We ran r²SCAN on Pt9AuGa2 [#123] and found that its absorption cross section per unit volume of a small sphere in water from 400 to 700 nm is 14 μm²/μm³ and its absorption cross section per unit volume of a small sphere in water from 700 to 1350 nm is 4.3 μm²/μm³.
We ran r²SCAN+rVV10 on Rb2NaI3 [#71] and found that its electron occupation of the 4p subshell per rubidium atom is 6.0, its occupied Rb 4p band center relative to the valence band maximum is -9.52 eV, its electron occupation of the 5p subshell per iodine atom is 5.7 and its occupied I 5p band center relative to the valence band maximum is -0.69 eV.